Simulation summary

The band of the O-H stretch of weakly hydrogen-bonded OH bonded to Si (one mode per cell) at the reacting site after the step O-H* + GaMe3 → O-GaMe2* + CH4 on OH-terminated α-cristobalite SiO2(101) with 4.9 single Si-OH groups per nm² (1.6 nm² cell) was studied in GGA-PBEsol (remark: not checked against measurements; the product may have lower forms), where its infrared intensity per cell for polarization perpendicular to the surface equals 3.0 km/mol. the dissociation of adsorbed N2H4 into adsorbed NH2NH and H on Ru(0001) at an EtCp precoverage of 1.3 nm⁻² (1.59 nm² cell) was studied in harmonic transition-state theory on rev-vdW-DF2 (remark: this method missed its lab check on clean surfaces' barriers), where its log10 of the forward rate constant in s⁻¹ at 200 °C equals 6.1, its log10 of the forward rate constant in s⁻¹ at 300 °C equals 7.4, its log10 of the forward rate constant in s⁻¹ at 400 °C equals 8.3 and its log10 of the reverse reaction rate per site in s⁻¹ at unit coverages and 300 °C equals 0.4. Within DD-PBE0 on HSE06 geometries, a Mn substitutional on Ga (MnGa) in InGaZnO4 (P2/m) (Ga and Zn ordered in rows, charge 0, spin 2, about Cs symmetry, nucleus: O with 2 Zn at 1.96 Å, 1 Mn at 1.97 Å and 1 Ga at 2.08 Å, 1.97 Å from the atom with the most spin) is found to have a ¹⁷O isotropic hyperfine coupling constant of -8.28 MHz, an anisotropic ¹⁷O hyperfine coupling constant b (A∥ = a + 2b) of 0.99 MHz, a nuclear quadrupole coupling constant of ¹⁷O of 1.24 MHz and a N↑ − N↓ in the atom's Voronoi cell of 0.069 electrons. A C atom (in C12H30HfN3; bonded to 3 H and C; one of 6 alike) of the adsorbed product of the step O-H* + Hf(NEt2)4 → O-Hf(NEt2)3* + HNEt2 on (-111)-oriented monoclinic HfO2 after surface hydroxylation (2.3 × 10¹⁴ terminal and 2.3 × 10¹⁴ bridging OH groups/cm²) (coverage 0.76 per nm²) was studied in r2SCAN ΔSCF on r2SCAN+rVV10 geometries (remark: not checked against measurements; the product may have lower forms), where its core-level C 1s binding-energy shift (relative to C bonded to 3 H and C in gaseous Hf(NEt2)4) equals -0.32 eV, its initial-state part of the C 1s shift (relative to C bonded to 3 H and C in gaseous Hf(NEt2)4) equals 0.58 eV and its final-state (screening) part of the C 1s shift (relative to C bonded to 3 H and C in gaseous Hf(NEt2)4) equals -0.90 eV. Within GGA-PBEsol, the band of the antisymmetric N-H stretch of weakly hydrogen-bonded NH2 bonded to Si (one mode per cell) at the reacting site before the step N-H* + SiH2I2 → N-SiH2I* + HI on (0001) surface of β-Si3N4 bearing 6.0 NH2 and 6.0 NH per square nanometer (1.5 nm² cell) (remark: not checked against measurements) is found to have an infrared intensity per cell for polarization perpendicular to the surface of 7.8 km/mol. Within r2SCAN meta-GGA, Mn_Al at the ISF on the (111) plane in AlSb (F-43m) (charge -1) is found to have a magnetic moment of Mn at the site nearest the fault plane of 4.48 μ_B and a magnetic moment of the manganese atom at a site remote from the fault plane of 4.47 μ_B. Within transition-state theory on r2SCAN+rVV10, the reaction C4H10N* → C4H8 + NH2* at a full inhibitor layer of butylamine (bound by BuNH2 → C4H10N* + ½ H2; 5.9 per nm²) on Mo(110) (clean surface) (1.54 nm² cell) (remark: this method missed its lab check on layers' densities and losses; a lower path may exist; with estimated vibrations) is found to have a decadic logarithm of the prefactor k_0 (in s⁻¹) for the forward step at 250 °C of 14.0 and a base-10 logarithm of the forward rate constant in s⁻¹ at 250 °C of -0.8. The reaction SiH2Cl2(g) → SiHCl2* + H* (dissociative adsorption) at two neighbouring rebonded atoms at a step's foot (bare Si and bare Si) on clean Si(001)-2×1 with rebonded SB steps (4.73 nm² cell) was studied in r2SCAN+rVV10 (remark: not checked against measurements; a structure isn't fully relaxed; the steps were kept buckled, though a level form with spins is lower in some methods), where its E(product) − E(separated reactants) equals -2.55 eV. the gas-phase ligand exchange Ni(CH2CHCH2)2 + AlH3 → NiH(CH2CHCH2) + AlH2(CH2CHCH2) was studied in CCSD(T)//ωB97X-D3(BJ) (remark: not checked against measurements; a large T1 diagnostic; its basis overbinds saddles with such heavy atoms, so the barrier is probably too low), where its TS enthalpy at 298 K relative to separated reactants (singlet pathway, step 2 of 2) equals -99.2 kJ mol⁻¹. Within GGA-PBEsol, P at the Σ7(321)[-111] symmetric tilt GB in bcc W (1.06 solute atoms per nm²) (remark: the same calculation in r2SCAN missed its lab check) is found to have an impurity segregation energy at its preferred segregation site, relative to its preferred site in bulk tungsten (negative if bound) of -2.24 eV. an isolated pair of neutral Cl and Zn atoms (lowest electronic state found, relative to the separate atoms) was studied in scalar-relativistic MP2 (remark: not checked against measurements), where its E_int at R = 0.5 Å equals 991.0 eV, its E_int at R = 0.6 Å equals 542.7 eV, its E_int at R = 0.7 Å equals 301.0 eV, its E_int at R = 0.8 Å equals 176.6 eV, its E_int at R = 0.9 Å equals 109.3 eV and its E_int at R = 1 Å equals 69.90 eV. A surface Ti atom (bonded to 7 Si, and to N of the adsorbate; level with the adsorbate-free surface's top heavy atom) beside intact adsorbed aniline on bare C54-TiSi2(001) (coverage 0.64 per nm²) was studied in RPBE ΔSCF on r2SCAN+rVV10 geometries (remark: its lab check passed, but had no case like this; the thin slab distorts; the surface is metastable, as it has a lower form; its calibration, in a metal, may not carry over; a bond of the surface opens), where its BE(Ti 2p3/2) relative to the Fermi edge with single-line experimental calibration equals 453.91 eV. Within transition-state theory on CCSD(T)//PBE0-D3(BJ), the gas-phase reaction P(OiPr)3 → P(OH)(OiPr)2 + propene (remark: not checked against measurements) is found to have a base-10 logarithm of the high-pressure limiting rate constant (in s⁻¹) at 200 °C of -13.4, a base-10 logarithm of the high-pressure limiting rate constant (in s⁻¹) at 300 °C of -8.6 and a base-10 logarithm of the high-pressure limiting rate constant (in s⁻¹) at 400 °C of -5.3. an O vacancy in the near-interface region of SiO2 on polar-face GaN (4.8 Å into the amorphous SiO2 from interface 2, the N face, (000-1), of GaN against SiO2, at a site bonded to 2 Si) was studied in HISS (remark: one site in one model; a nearby site is lower; a lower state of another sort isn't counted; the same calculation in HSE06 missed its lab check), where its +2/0 trap level above the GaN valence band edge equals 1.61 eV.